First-principles data

[DFT-LDA] S1 Se5 Zn6 [Pmm2], V_{Se}[0] (site 1 of 3), 24-atom cell, chemical potentials of the pure elements (remark: doubtful: it includes the strain energy of another functional's geometry): energy of formation = 4.09 eV
[DFT (PBEsol)] Mg4 Sr3 Y1 [P4/mmm], Mg_{Sr}[0] (next to 8 Mg, 5 Sr and 1 Y), 32-atom cell, chemical potentials of the pure elements: energy of formation = 0.36 eV
[HSE06 hybrid DFT] YIrInGa4 [P4/mmm], neutral Ir vacancy, 28-atom cell, from the pure elements (remark: doubtful: it includes the strain energy of another functional's geometry): energy of formation = 3.10 eV
[DFT (PBEsol)] Ge7 Ru3 [Im-3m], V_{Ru}[0], supercell of 40 atoms, under germanium-rich conditions: energy of formation = 0.90 eV
[DFT (PBEsol)] Ca2 In1 Ni4 Sb3 [P-4m2], Sb_{Ni}[0] (site 2 of 3), 30-atom cell, chemical potentials of the pure elements: energy of formation = 1.83 eV
[DFT-LDA] C3 N3 Ti4 V2 [P4mm], v_{Ti}[0] (site 2 of 4), 48-atom cell, chemical potentials of the pure elements (remark: doubtful: it includes the strain energy of another functional's geometry): energy of formation = 7.09 eV
[MACE-MPA-0 (machine-learned potential)] Au5 Ga2 La1 Sn1 [P4/mmm], V_{Au}[0] (8-fold site), 36-atom cell, chemical potentials of the pure elements: energy of formation = 0.61 eV
[r2SCAN meta-GGA] Bi2 Pd5 [P-1], Pd_{Bi}[0] (11-fold site), supercell of 28 atoms, under bismuth-rich conditions: energy of formation = 1.36 eV
[DFT (PBEsol)] Ca2 La1 O6 Ta1 [R-3], La_{Ca}[0], 30-atom cell, chemical potentials of the pure elements: energy of formation = 0.63 eV
[r2SCAN meta-GGA] RbKAuP [Amm2], neutral Au vacancy, 32-atom cell, from the pure elements: energy of formation = 1.92 eV
[HSE06 hybrid DFT] As6 Ga3 In4 P1 [P1], As_{Ga}[0] (site 3 of 3), 28-atom cell, chemical potentials of the pure elements (remark: doubtful: it includes the strain energy of another functional's geometry): energy of formation = 2.37 eV
[SevenNet-0 (machine-learned potential)] Ge1 Ir1 Ti1 [Pnma], V_{Ti}[0], 24-atom cell, chemical potentials of the pure elements: energy of formation = 1.88 eV
[DFT (PBEsol)] TaNbW6 [Cmmm], neutral W vacancy (site 1 of 3), 32-atom cell, from the pure elements: energy of formation = 3.76 eV
[PET-MAD-S 1.6 (machine-learned potential)] Cu2 Sn7 Sr3 [P2/m], V_{Sn}[0] (site 3 of 4), 24-atom cell, chemical potentials of the pure elements: energy of formation = 0.70 eV
[r2SCAN+SOC] Ge4 Ir3 La2 Rh1 [P-4m2], H_{i}[0], 30-atom cell, chemical potentials of the pure elements (remark: doubtful: it includes the strain energy of another functional's geometry): energy of formation = 0.43 eV
[vdW-DF-cx] In4 Ir1 Pt1 Sc2 [Amm2], Ir_{In}[0] (12-fold site), 24-atom cell, chemical potentials of the pure elements (remark: doubtful: it includes the strain energy of another functional's geometry): energy of formation = 0.66 eV